Compound, System, Method, Remark, Excess energy over the monoclinic thin film [meV per formula unit]
tetragonal (P42/nmc) Hf0.5Zr0.5O2 with Si on 6.25% of the cation sites, "clamped to the polar phase's (111) plane at +3% biaxial strain, in its own lowest orientation, one quasi-random Hf15Zr15Si2O64 cell", LDA, "the same calculation in r2SCAN+rVV10 missed its lab check; the tetragonal cell is distorted, and is tetragonal only on average", -17.5
polar orthorhombic HfO2 with Si substituting for 6.25% of the cations, "epitaxially strained to the (001) plane of the polar phase at +2% biaxial strain, in its own lowest-energy orientation, single Hf30Si2O64 SQS", r²SCAN+rVV10, not checked against measurements, 54.5